Computed values

Within LDA, Ga₃AlN₃Sb (Amm2, no. 38) is found to have a mean density of states in a window of roughly ±0.2 eV centred on EF of 0.157 states/eV per atom.
Within HLE17, Ag₂SnSb₂ (R3̄m, no. 166) is found to have a mean density of states in a window of roughly ±0.2 eV centred on EF of 0.484 states/eV per atom.